Lu2Ru [No. 140], (100) face by DFT (PBE) → work function 2.4 eV
SrGeN2 [No. 122] by hybrid DFT (HSE06) → calculated least direct gap 3.91 eV
Nd2O2Se [No. 164] by DFT (r2SCAN) → bulk modulus 108 GPa
4H polytype of SiC containing 10^19.1 B dopant atoms/cm³ after growth at 1400 °C in a 10^−1 bar hydrogen ambient with anion share 0.9 by r2SCAN (remark: hydrogen from H2 or its compound with the anion, whichever gives it the lower chemical potential) → log10 of the holes per cm³ 18.29, acceptor level 0.165 eV, supersaturation 0.407 eV
Si: silicon with 2 C and 2 O added, structure 5f6434 by PBEsol → energy from the start -2.58 eV
HF/TFA (240 °C, 3000 Pa) by B3LYP-D3(BJ) saddle energies with OrbMol vibrations in Eyring rates (remark: the pressure is the additive's, beside 1,000 Pa of HF) → helper's share of the nitride's rate 0.96, log10 of the nitride's etch rate in nm/min -1.59, log10 of the selectivity for nitride 4.32
Ag11Sb [No. 164] by DFT (r2SCAN) → calculated band gap 0.0 eV
BaPt2As2 [No. 123], (113) face by DFT (r2SCAN) → work function 3.6 eV
ZrGeTe [No. 129] by DFT (PBEsol) → net moment 0.0 μB/atom
NaVO2(OH)2 [No. 62] by DFT (r2SCAN) → calculated least direct gap 4.20 eV
YRh2Sb [No. 225] by DFT (r2SCAN) → volume 18 Å³/atom
YCI [No. 12] by r2SCAN+rVV10 → energy of formation -1.1 eV/atom